When a surface Al atom (bonded to 8 Al, and to O of the adsorbate; level with the adsorbate-free surface's top heavy atom; one of 2 alike) beside reacted dicobalt hexacarbonyl tert-butylacetylene (rearranged) on bare Al(111) surface (surface coverage 0.91 nm⁻²) is calculated with r²SCAN on r²SCAN+rVV10 geometries (remark: other products may be lower), the Bader atomic charge q(Al) in the electronic ground state is 0.56 e and the final-state partial charge on Al from Bader analysis, including the charge of the core hole is -0.74 e. We ran r²SCAN on r²SCAN+rVV10 geometries on a surface Al atom (bonded to 3 O, and to C of the adsorbate; level with the adsorbate-free surface's top heavy atom) beside intact adsorbed InMe3 on bare, unpassivated amorphous Al2O3 (surface coverage 0.90 nm⁻²) (remark: one small patch, and a learned potential made the glass; partly dissociated, with a bond stretched by over 18%; at best metastable, as a reacted form is lower) and found that its Bader atomic charge q(Al) in the electronic ground state is 2.44 e and its final-state partial charge on Al from Bader analysis, including the charge of the core hole is 2.79 e. When cleavage through a sheet of Al on Ru sites in the (0001) plane of Ru (space group #194) (after cleavage and relaxation with Al left on the surface, electrically neutral slab, plane-to-plane distance 2.13 Å where cut, Al areal density in the plane 15.79 atoms/nm² or 1 per primitive mesh) is calculated with DFT (r2SCAN), the Al Bader charge is 0.94 e, the shortest aluminum-ruthenium distance is 2.624 Å and the signed perpendicular distance Δz of Al above the outermost atom of the host is 2.11 Å. We ran r²SCAN on r²SCAN+rVV10 geometries on an Al atom (in C2H5Al; bonded to C, and to 2 N and Ga of the surface) of reacted AlEt3 (split into C2H5Al (on Ga and N) and 2 × C2H5 (on Ga)) on bare, unpassivated (10-10) GaN (surface coverage 1.01 nm⁻²) (remark: other products may be lower) and found that its Bader atomic charge q(Al) in the electronic ground state is 2.29 e, its final-state partial charge on Al from Bader analysis, including the charge of the core hole is 2.31 e and its ΔN_Bader of the adsorbate (core-hole state minus ground state, overestimates charge transfer) is 0.50. When an Al atom (in C6H19AlN3; bonded to 3 N, and to O of the surface) of reacted Al(NMe2)3 (turned into C6H19AlN3 (with H from the slab, on Hf and O)) on non-crystalline HfO2 carrying 6.7 OH per nm² of surface (surface coverage 0.84 nm⁻²) is calculated with r²SCAN on r²SCAN+rVV10 geometries (remark: one small patch, and a learned potential made the glass; other products may be lower), the Bader atomic charge q(Al) in the electronic ground state is 2.42 e, the final-state partial charge on Al from Bader analysis, including the charge of the core hole is 2.79 e and the ΔN_Bader of the adsorbate (core-hole state minus ground state, overestimates charge transfer) is 0.19. When an Al atom (bonded to 3 C, and to N of the surface) of intact adsorbed AlMe3 on NH/TiN(111) (1 ML, bulk-continuation N sites) (surface coverage 1.08 nm⁻²) is calculated with r²SCAN on r²SCAN+rVV10 geometries (remark: an idealized termination), the Bader atomic charge q(Al) in the electronic ground state is 2.31 e. We ran DFT (r2SCAN) on an Al atom occupying an In lattice site next to a Zr atom occupying an In lattice site (AlIn–ZrIn) in bixbyite In2O3 (charge +1, on the In site with 6 O at 2.18 Å and the In site with 6 O at 2.13 to 2.23 Å, atom: Al with 6 O at 1.96 to 2.03 Å, part of the defect) and found that its ground-state q_Bader(Al) is 2.52 e. We ran r²SCAN on r²SCAN+rVV10 geometries on a surface Al atom (bonded to F and 3 N; 1.7 Å below the adsorbate-free surface's top heavy atom) beside intact adsorbed EtSH on AlN(0001), with three F for every four top Al atoms (coverage 1.00 per nm²) (remark: the slab has an unscreened polarization field; a bond of the surface opens) and found that its Bader atomic charge q(Al) in the electronic ground state is 2.43 e and its final-state partial charge on Al from Bader analysis, including the charge of the core hole is 2.78 e. When an Al substitutional (AlAu) in Au (space group #225) is calculated with DFT (r2SCAN), the Al Bader charge is 1.81 e, the atomic magnetic moment of aluminum is 0 μB, the relaxation volume is -2.7 Å3 and the shortest aluminum-gold distance is 2.86 Å. We ran DFT (r2SCAN) on an extra Al atom in amorphous La2Hf2O7 (charge +3, mean over cells) (remark: a learned potential made the glass) and found that its Bader net charge qB of Al at the top of the migration barrier is 2.54 e, its total spin moment at the transition state (TS) of the hop is 0.0 μB, its shortest interatomic distance to Al at the migration transition state is 1.73 Å and its transition-state strain energy of the glass matrix for migration is 7.93 eV.